{"compound": "a-InGaZnO (In:Ga:Zn = 10:1:1)", "system": "O atom (bonded to 3 In; 3.68 Å from the defect) at an O vacancy (charge 0; the missing O was bonded to 3 In; nearest metals In at 2.0 Å, In at 2.1 Å, In at 2.3 Å, In at 2.9 Å and Zn at 3.2 Å)", "method": "r2SCAN", "remark": "such values missed their lab check; a learned potential made the glass; it may ionize in a larger cell", "quadrupole coupling C_Q of ¹⁷O [MHz]": 3.81, "field-gradient asymmetry η": 0.16}
{"compound": "the reaction acac* → CH3C(O)CHC(CH2)O* + H* on Si-terminated CoSi2(111)", "system": "acac: acetylacetonate", "method": "rev-vdW-DF2", "remark": "not checked against measurements", "reaction energy (each species adsorbed separately) [eV]": -0.35}
{"compound": "Pca2₁ HfO2 with 6.25% Ce on the cation sites", "system": "(111) film at +2% biaxial strain, one quasi-random Hf30Ce2O64 cell, uniform polarization reversal through the tetragonal structure", "method": "r2SCAN", "remark": "not checked against measurements", "switching barrier [meV per formula unit]": 50.2, "energy of the reversed state relative to the start, with the dopants left in place [meV per formula unit]": -2.5, "spontaneous polarization (half the charge switched along c) [μC/cm²]": 43.7}
{"compound": "amorphous HfAl2O5", "system": "reaction Al-O + NH3 → Al-NH2 + H-O of one molecule with one Al-O bond, at one 1.8 Å bond picked for a low transition state, with the attacked Al bonded to 4 O, and the leaving O to 3 Al at angles of 120° and 131° to the bond", "method": "transition-state theory on r2SCAN+rVV10", "remark": "not checked against measurements; a learned potential made the glass; other bonds change too; the search is unsure in glasses with a metal; includes the molecule's move from another atom, where it may react more easily; no tunnelling or back reaction", "log10 of the rate constant in s⁻¹ (once the molecule is beside the bond, 400 °C)": 11.7, "log10 of the rate constant in s⁻¹ (once the molecule is beside the bond, 900 °C)": 12.4}
{"compound": "N3≡Ga• dangling bond near the SiO2/Al0.25Ga0.75N polar-face interfaces", "system": "0.6 Å into the Al0.25Ga0.75N from interface 1, the metal face, (0001), of Al0.25Ga0.75N against SiO2, total charge 0, reaction: Ga• + H2 → Ga-H + H", "method": "r2SCAN+rVV10", "remark": "one path at one site in one model; the H2 is bound to the site; the released atom ends up bonded, not free; not checked against measurements", "energy of the initial state relative to the neutral dangling bond alone and H2 in the gas [eV]": -0.36, "energy of the transition state relative to the neutral dangling bond alone and H2 in the gas [eV]": 0.63, "energy of the final state relative to the neutral dangling bond alone and H2 in the gas [eV]": -0.18, "reaction energy from separated reactants to separated products [eV]": 1.28}
{"compound": "gaseous MnMe", "system": "name: methylmanganese", "method": "PBE0-D3(BJ)//ωB97X-D3(BJ)", "remark": "not checked against measurements; a ground state's spin is unsure", "adiabatic ionization energy [eV]": 6.56, "vertical electron affinity [eV]": 0.72, "adiabatic electron affinity [eV]": 0.74}
{"compound": "0.5 ML O(3-fold hollow)/Mo(110)-(2×1)", "system": "C atom (bonded to 3 C and Ru; one of 2 alike) of intact adsorbed tricarbonyl(2,3-dimethylbutadiene)ruthenium, coverage 0.89 per nm²", "method": "RPBE ΔSCF on r2SCAN+rVV10 geometries", "remark": "its lab check passed, but had no case like this; at best metastable, as a reacted form is lower", "core-level C 1s binding energy (from the Fermi level, calibrated to one measured line) [eV]": 284.68}
{"compound": "hydroxylated monoclinic HfO2(-111), with 2.3 terminal OH and 2.3 bridging OH per nm²", "system": "surface Hf atom (bonded to 6 O, and to F of the adsorbate; 1.6 Å below the adsorbate-free surface's top heavy atom; one of 2 alike) beside intact adsorbed HfF4, coverage 0.76 per nm²", "method": "PBEsol ΔSCF on r2SCAN+rVV10 geometries", "remark": "its lab check passed, but had no case like this; less sure for a transition metal in a compound", "core-level Hf 4f7/2 binding-energy shift (relative to the substrate's own line) [eV]": 0.25}
{"compound": "BaZn5", "space_group": "Cmcm", "system": "r2SCAN structure, axes c < b < a", "method": "HSE06 + Boltzmann transport with a constant mean free path", "remark": "the same calculation in r2SCAN missed its lab check", "apparent carrier density from the size of the mean Hall coefficient at 295 K [×10²² cm⁻³]": 1.58, "Hall mobility at 295 K per nm of mean free path [cm²/(V s)]": 2.05}
{"compound": "Pca2₁ ZrO2 with 12.5% Ce on the cation sites", "system": "(001) film at 0% biaxial strain, one quasi-random Zr28Ce4O64 cell, single domain, axis 1 the long one and 3 along the polarization as counted from fluorite", "method": "PBEsol", "remark": "not checked against measurements", "elastic constant C44 [GPa]": 75, "elastic constant C55 [GPa]": 73, "elastic constant C66 [GPa]": 105}
{"compound": "Pd2Si", "space_group": "P-62m", "system": "Si_Pd-V_Pd pair", "method": "PBEsol", "remark": "not checked against measurements; its lowest form is 2 × Pd vacancy plus Si interstitial; may not be converged with the cell's size; may depend on the cell's size; the crystal distorts easily, so it may depend on the cell", "binding energy (positive if they attract) (2 × Pd vacancy and Si interstitial) [eV]": 0.16}
{"compound": "Si-I", "system": "As at a substitutional site (As_Si), charge +1, no free-carrier scattering, 1e20 defects/cm³", "method": "PBEsol (partly with r2SCAN force constants) + T-matrix and Boltzmann transport", "remark": "the same calculation in r2SCAN missed its lab check on dopants that give free carriers", "lattice thermal conductivity at 200 K [W/(m K)]": 131, "lattice thermal conductivity at 400 K [W/(m K)]": 63.6, "lattice thermal conductivity at 600 K [W/(m K)]": 42.4}
{"compound": "AbA BcB-stacked Janus bilayer MoSSe (S-Mo-Se/Se-Mo-S)", "system": "sites lettered from the bottom, anions in capitals", "method": "HSE06 on r2SCAN+rVV10 geometries", "remark": "not checked against measurements", "splitting of the top two valence bands at K [meV]": 41, "mean electrostatic potential at the upper layer's atoms minus the lower's [mV]": -33.1}
{"compound": "gaseous WClBr2", "system": "name: dibromochlorotungsten", "method": "binary-encounter-Bethe (BEB) theory on Hartree-Fock orbitals with an ωB97M-V threshold", "remark": "not checked against measurements; Hartree-Fock's electronic state may differ from DFT's", "peak total electron-impact ionization cross section [Å²]": 15.0, "electron energy at the peak of the ionization cross section [eV]": 66}
{"compound": "amorphous Si3N4 with 4.3 NH2 and 4.3 NH per nm²", "system": "reaction NH2* + BuCCH → C6H9* + NH3 (BuCCH = 1-hexyne), 1.16 nm² cell", "method": "ωB97M-V//r2SCAN+rVV10", "remark": "r2SCAN+rVV10 missed its lab check on barriers; its edge-sharing tetrahedra may be unusually reactive; one patch of a glass that a learned potential made; the slab has a lower form", "activation barrier (from the adsorbed state) [eV]": 1.96, "transition-state energy (relative to the separated reactants) [eV]": 1.13}
{"compound": "4H-SiC", "space_group": "P6_3mc", "system": "Si self-interstitial (Si_i), net spin 0 μB at charge +4 and 1 μB at charge +3, in a metastable form at charge +3", "method": "HISS", "remark": "one charge is never the lowest (negative U); an unsure charge correction; this method missed its lab check", "transition level above valence band (+4/+3) [eV]": 2.24, "transition level below conduction band (+4/+3) [eV]": 1.44}
{"compound": "P_Se point defect in suspended monolayer 1T-ZrSe2", "method": "r2SCAN+rVV10", "remark": "depends on the cell's size; not checked against measurements", "formation energy when neutral (from black P and solid Se) [eV]": 2.20}
{"compound": "SiFI3 on MnP-type RhSi(011), Si-terminated, in the b < a < c axis setting", "method": "rev-vdW-DF2", "remark": "some starts fell apart, so it may be short-lived", "shortest bond from adsorbate I to surface Rh [Å]": 2.91, "shortest bond from adsorbate I to surface Si [Å]": 3.13, "F-Si bond length within the adsorbate [Å]": 1.60, "longest Si-I bond length within the adsorbate [Å]": 2.51}
{"compound": "gaseous [AlMe2(SMe)]2", "method": "PBE0-D3(BJ)", "dipole moment [D]": 2.99, "HOMO energy [eV]": -7.35, "computed HOMO-LUMO gap [eV]": 6.68, "zero-point energy [kJ/mol]": 586.5, "standard entropy at 298 K [J/(mol K)]": 584, "harmonic wavenumber of the strongest infrared band [cm-1]": 713}
{"compound": "the gas-phase ligand exchange SiBr4 + SiH3N(CH3)2 → SiBr3N(CH3)2 + SiH3Br", "method": "ωB97X-D3(BJ)", "Si-Br distance (reacting bond in the first reactant) [Å]": 2.18, "Si-Br Mayer bond order (reacting bond in the first reactant)": 1.26, "Hirshfeld charge on the Si in the first reactant [e]": 0.25, "Si-N distance (reacting bond in the second reactant) [Å]": 1.72, "Si-N Mayer bond order (reacting bond in the second reactant)": 1.11, "Hirshfeld charge on the Si in the second reactant [e]": 0.34}
{"compound": "Rh", "space_group": "Fm-3m", "system": "(111) cleavage through a layer of substitutional Al on Rh sites, 4.0 Al per nm² or 1 per 4 primitive cells of the plane, neutral cell, cut between atomic planes 2.19 Å apart", "method": "r2SCAN+rVV10 on r2SCAN geometries", "remark": "not checked against measurements", "relaxed work of separation (both faces together) [J/m²]": 5.21}
{"compound": "hydroxylated hexagonal La2O3(0001), with 10.0 OH per nm²", "system": "full inhibitor layer of butanethiol (bound by BuSH + OH* → C4H9S* + H2O), 1.20 nm² cell, 5.8 molecules per nm²", "method": "rev-vdW-DF2//r2SCAN+rVV10", "remark": "r2SCAN+rVV10 missed its lab check on layers' densities and losses; the slab has a lower form", "mean reaction energy per molecule [eV]": -0.07, "reaction energy of putting back the most weakly held molecule [eV]": 0.04}
{"compound": "free-standing 2H-WSe2 monolayer containing O_Se next to V_Se in the opposite Se sublayer", "method": "HSE06", "remark": "a lower bound, as the guest's own compounds aren't counted; not checked against measurements", "formation energy when neutral (W-rich, with O from O2 gas) [eV]": -0.57, "formation energy when neutral (Se-rich, with O from O2 gas) [eV]": 1.37}
{"compound": "reaction HI* → H* + I* on Sc/Si-terminated ScSi(010) (axes c < a < b)", "method": "r2SCAN+rVV10//rev-vdW-DF2", "remark": "the same calculation in rev-vdW-DF2 missed its lab check; the saddle is mainly another motion than the bond's breaking", "activation barrier from the adsorbed reactant [eV]": 0.13, "energy of the transition state relative to the gas-phase reactant [eV]": -0.57}
{"compound": "amorphous Al2O3 with a surface OH density of 7.2 nm⁻²", "system": "surface O atom (bonded to H and Al, and to B of the adsorbate; 0.1 Å below the adsorbate-free surface's top heavy atom) beside intact adsorbed BCl3, coverage 0.90 per nm²", "method": "PBEsol ΔSCF on r2SCAN+rVV10 geometries", "remark": "its lab check passed, but had no case like this; one small patch, and a learned potential made the glass; the surface is metastable, as it has a lower form; a bond of the surface opens", "core-level O 1s binding energy (from the vacuum level of the adsorbate-free surface, calibrated to one measured line) [eV]": 538.75, "core-level O 1s binding-energy shift (relative to the substrate's own line) [eV]": 2.71}
{"compound": "pristine Ru(0001)", "system": "surface Ru atom (bonded to 9 Ru, and to Al of the adsorbate; level with the adsorbate-free surface's top heavy atom) beside intact adsorbed AlEt3, coverage 0.99 per nm²", "method": "PBEsol ΔSCF on r2SCAN+rVV10 geometries", "remark": "its lab check passed, but had no case like this; partly dissociated, with a bond stretched by over 18%", "core-level Ru 3d5/2 binding energy (from the Fermi level, calibrated to one measured line) [eV]": 279.55, "core-level Ru 3d5/2 binding-energy shift (relative to the substrate's own line) [eV]": -0.44}
{"compound": "wurtzite Al0.75Sc0.25N alloyed with La at 16.7% of the cation sites", "system": "(0001) film at -2% biaxial strain, one quasi-random Al28Sc12La8N48 cell", "method": "HSE06 on r2SCAN+rVV10 geometries", "remark": "this method missed its lab check", "computed band gap (counting any defect levels) [eV]": 3.29}
{"compound": "In2O3 with an amorphous structure", "system": "In atom (bonded to 5 O and 1 H; to 6 O without the defect; 1.96 Å from the defect) at an O vacancy holding one H (charge -1; as H on metal; the missing O was bonded to 3 In; nearest metals In at 1.4 Å, In at 1.9 Å, In at 2.3 Å, In at 3.1 Å and In at 3.8 Å)", "method": "HSE06 on r2SCAN geometries", "remark": "such values missed their lab check, which had only other elements; a learned potential made the glass; metals trap two of the electrons, and in HSE06 such forms are almost never as stable as charge +1", "quadrupole coupling C_Q of ¹¹⁵In [MHz]": 310}
{"compound": "gaseous GeCl2(NMe2)", "system": "name: dichloro(dimethylamido)germanium", "method": "binary-encounter-Bethe (BEB) theory on Hartree-Fock orbitals with an ωB97M-V threshold", "remark": "not checked against measurements; its ionization threshold is unsure", "total electron-impact ionization cross section at 70 eV [Å²]": 16.5, "total electron-impact ionization cross section at 100 eV [Å²]": 16.0, "total electron-impact ionization cross section at 200 eV [Å²]": 12.5, "total electron-impact ionization cross section at 500 eV [Å²]": 7.21, "total electron-impact ionization cross section at 1000 eV [Å²]": 4.34}
{"compound": "electron-impact fragmentation of CH2CN gas into the anion CN⁻ and the cation CH2⁺", "system": "parent molecule: cyanomethyl radical", "method": "ωB97M-V//ωB97X-D3(BJ)", "remark": "not checked against measurements", "thermochemical threshold energy at 0 K [eV]": 12.27}
{"compound": "AlMe3 adsorbed on amorphous InGaZnO4 with 6.9 OH per nm²", "system": "coverage 0.86 per nm², reacted: split into AlC2H6 (on O) and CH3 (on Ga), 1 Al-C bond opened", "method": "rev-vdW-DF2//r2SCAN+rVV10", "remark": "not checked against measurements; one small patch, and a learned potential made the glass; counts from the monomer, though the vapour can be largely dimers; the surface is metastable, as it has a lower form; other products may be lower", "reactive adsorption energy from the gas (negative if exothermic) [eV]": -2.58}
{"compound": "AlN(0001) with 75% of the surface Al atoms bearing NH2 and 25% bearing NH3", "system": "reaction N-H* + HfCpCl3 → N-Hf(C5H5)Cl2* + HCl (HfCpCl3 = trichloro(cyclopentadienyl)hafnium), 1.00 nm² cell", "method": "optB88-vdW//r2SCAN+rVV10", "remark": "not checked against measurements; the polar slab has an unscreened field", "reaction energy (from the separated reactants to the separated products) [eV]": 0.11}